DFT results

| Formula | Symmetry | System | Functional | Remark | Result |
|---|---|---|---|---|---|
| Li₂V₂SeS₅ | P1 | - | DFT-PBEsol | doubtful: it relaxed to a cell whose proportions differ from the given one's by over 8% | direction-averaged hole mass m_h (harmonic mean) 1.466 m_e; Voigt–Reuss–Hill shear modulus 6.82 GPa; Young's modulus E in the Hill approximation 18.37 GPa; highest zone-center phonon frequency of the computed cell 542.1 1/cm; excess enthalpy over a mechanical mixture of Cm LiVSe₃ and Cm LiVS₃ -5.729 meV per atom; Poisson's ratio (Voigt–Reuss–Hill average) 0.346 |
| RbNaLiP | R3m | fixed RbNaLiAs cell | DFT-r2SCAN | - | calculated E_g 0.43 eV |
| SrCd₂Bi₂ | P3̄m1 | - | HSE12s | - | calculated E_g 0.00 eV |
| SrRhSn | P4/nmm | +3% uniaxial strain along [110] | rev-vdW-DF2 | - | softest optical mode frequency at q = 0 (negative if unstable) 64.55 1/cm |
| SnMgSe₂ | P6₃mc | uniaxial strain ε = -0.8% along [11̄00] | DD-PBE0 | - | calculated minimum direct energy gap 2.134 eV |
| EuMoCoP₂ | I4̄m2 | - | MACE-MPA-0 (machine-learned potential) | - | bulk modulus B 55 GPa |
| Al2Se2Te | I41md | - | PET-OMat-S (machine-learned potential) | - | bulk modulus B 22 GPa |
| YRuCu | Imma | - | DFT-r2SCAN | - | formation energy -0.30 eV atom⁻¹ |
| Sr₂ZnSeO₆ | Fm3̄m | - | DFT-r2SCAN | - | formation energy -2.00 eV atom⁻¹ |
| Hf₂SnS₃Te₃ | P3m1 | - | rVV10+SOC | - | density of states N(E) averaged over approximately E_F ± 0.2 eV 0.349 states/eV per atom |
| CdS | I4/m | - | PET-OMat-S (machine-learned potential) | - | softest optical mode frequency at q = 0 (negative if unstable) 34.71 1/cm |
| Ba₂LaTaO₆ | C2/m | - | DFT-r2SCAN | - | formation energy -3.43 eV atom⁻¹ |